Within HSE06@PBE, β-Ge3N4 [P63/m] (+0.5% biaxial strain in the (0001) plane) is found to have a calculated band gap Eg of 3.02 eV.

Hg1 K1 O2 Rb1 [I4mm, tetragonal] (+2.4% uniaxial strain parallel to [001]) was studied in PBE, where its calculated band gap Eg equals 1.96 eV.

Within PBEsol, Hg4 S1 Se2 Te1 [Cm, monoclinic] (at the lattice parameters of Pb4SSe2Te) is found to have a calculated band gap Eg of 0.00 eV.

Within HSE06@PBE, C4 Si3 Sn1 [P-43m, cubic] (+0.8% uniaxial strain parallel to [111]) is found to have a calculated band gap Eg of 2.44 eV.